{"formula": "Bi-doped Σ3(110) twist grain boundary in bcc molybdenum", "case": "solute concentration at the boundary of 1 atom/0.84 nm²", "xc": "DFT (r2SCAN)", "remark": "not checked against measurements", "FS segregation energy with the solute in its most stable site on either fracture surface, substitutional site in bulk Mo as zero (negative = bound) [eV]": -4.16}